According to r2SCAN, ZnAg4 (space group Immm, No. 71) has a crystal density of 9.909 g cm⁻³, an average nearest-neighbor distance of 2.827 Å and an average distance from Zn to its 12 nearest neighbors of 2.844 Å.
According to HISS, the (001) surface of LaNi4In6 (space group I-42m) (9.5 Å film) has a work function φ of 4.37 eV.
According to HISS, stannite-type CZGSe has a computed energy gap between occupied and unoccupied states of 1.424 eV.
According to SevenNet-l3i5 (machine-learned potential), Ti2V2Ir(110) surface (space group I4/mmm, No. 139) (8.6 Å thin film) has an E_surf of 1.70 J/m^2.
At the HSEsol level, ordered Sn0.25Ge0.75S0.5Se0.5(11-20) surface (space group R3m, No. 160) (5.9 Å thin film) shows a computed Eg^dir of 1.063 eV.
According to WC, MgSc3N (space group P1, No. 1) has an average DOS within approximately ±0.4 eV of the Fermi level of 0.984 states/eV per atom.
At the LDA level, a neutral H interstitial in Sc3InS (space group Pm-3m) (40-atom cell, from the pure elements) (remark: doubtful: it includes the strain energy of another functional's geometry) shows an E_f of -0.33 eV.
At the HSE06 level, the (010) surface of PbSnSSe (space group Cm) (4.2 Å film) shows an average nearest-neighbor distance of 2.658 Å, a film thickness (nucleus to nucleus) of 2.206 Å and a minimum atomic pair distance r_min of 2.562 Å.
According to PET-MAD-S 1.6 (machine-learned potential), ordered CuAlSTe0.25Se0.75 (space group Pm, No. 6) has an E_form of -0.75 eV per atom.
According to HSE06+D3(BJ), a 2D slab of ordered PdTeSe0.5S0.5 (space group P3m1, No. 156) (1 ML) has an average DOS within approximately ±0.2 eV of the Fermi level of 0.260 states/eV per atom.
According to HSE06, Li substituting for Si (site 2 of 3) in Nb5Si3 (space group Fmmm) (1 in 12) has an average DOS within approximately ±0.4 eV of the Fermi level of 0.262 states/eV per atom.
According to OFR2, the point defect Zr_W in tungsten (W) (1 out of 32) has an average DOS within approximately ±0.4 eV of the Fermi level of 0.449 states/eV per atom.
According to HISS, PdIn(100) surface (space group C2/m, No. 12) (12.2 Å thin film) has a work function φ of 4.30 eV.
According to optPBE-vdW, a neutral C interstitial in Ca2PtPd3Al4 (space group P-4m2) (30-atom cell) has an average DOS within approximately ±0.4 eV of the Fermi level of 0.451 states/eV per atom.
At the LDA level, the (0001) surface of Au6GeBi2 (space group P-3m1) (12.3 Å film) (remark: doubtful) shows an average DOS within approximately ±0.2 eV of the Fermi level of 0.345 states/eV per atom.
At the BEEF-vdW level, ordered Cd0.6Zn0.4Se0.2Te0.8(100) surface (space group I-4m2, No. 119) (8.8 Å thin film) shows an ionization potential (IP) of 5.45 eV.
According to r2SCAN+D3(BJ)-ATM, VMo(110) surface (space group Fd-3m, No. 227) (12.9 Å thin film) has an average DOS within approximately ±0.2 eV of the Fermi level of 0.941 states/eV per atom.
At the evGW@r2SCAN level, K2AuSb (space group Cmcm, No. 63) shows a computed largest energy gap near the Fermi level of 1.615 eV and a computed energy gap between occupied and unoccupied states of 1.615 eV.
At the HSE06@PBE level, a (11-20) slab of lithium borocarbide (LiBC) (space group P63/mmc, No. 194) (6.9 Å thin film) shows a computed Eg^dir of 1.729 eV.
According to r2SCAN+SOC, the point defect Zr_Ti in TiTaGe (space group P31m, No. 157) (1 out of 9) has a substitution energy of 0.67 eV.
According to HSE06+D3(BJ), the point defect V_Hf^0 (next to 3 Se and 3 Te) in ordered HfSe1.25Te0.75 (space group Pm, No. 6) (pure-element reservoirs, 24-atom supercell) (remark: doubtful: it includes the strain energy of another functional's geometry) has an E_f of 6.91 eV.
At the WC level, a (100) thin film of SrPdAl3 (slab thickness of about 13 Å) (remark: doubtful) shows an average DOS within approximately ±0.2 eV of the Fermi level of 0.519 states/eV per atom.
According to PBEsol, a neutral Ru-on-Ti antisite (site 3 of 4) in Ti4TaRu3Cu2 (space group Cm) (30-atom cell, from the pure elements) has an E_f of 1.26 eV.
According to HSE06, the point defect Sb_Mo in TiMoAlN (space group P63mc, No. 186) (1 out of 8) has an average DOS within approximately ±0.4 eV of the Fermi level of 0.430 states/eV per atom.